First-principles data

Ca$_2$O$_2$F$_2$ in P6$_3$/mmc, hexagonal was studied in r2SCAN+rVV10, where its bulk modulus B equals 89 GPa.

Within r2SCAN, Ti$_2$CO in R$\bar{3}$m, rhombohedral is found to have a resistivity ρ at 300 K of 15.5 μΩ-cm.

HfCu$_2$Se$_3$ in C2/m, monoclinic (temperature: 600, bands: hse06, carriers: holes, doping: 19) was studied in AMSET without the carriers' screening of phonons (r2SCAN's bands fitted to HSE06's, with spin-orbit coupling), where its μ$_h$ (AMSET, 600 K) equals 24 cm² V⁻¹ s⁻¹, its AMSET hole mobility along the second-best axis at 600 K equals 16 cm² V⁻¹ s⁻¹, its relative contribution of polar optical phonons to hole scattering in the pure crystal at 600 K equals 97 %, its polar optical phonon scattering rate of holes in the pure crystal at 600 K equals 101.0 per ps, its hole drift mobility μ computed using AMSET at a carrier density of 10¹⁹ cm⁻³ and 600 K equals 20 cm² V⁻¹ s⁻¹ and its hole conductivity σ$_p$ from AMSET (10¹⁹ holes/cm³, 600 K) equals 32 S/cm.

Within r2SCAN+rVV10, CdPbRb$_2$Br$_4$Cl$_2$ in P2$_1$/c, monoclinic is found to have a magnetic moment of 0.00 μB per atom.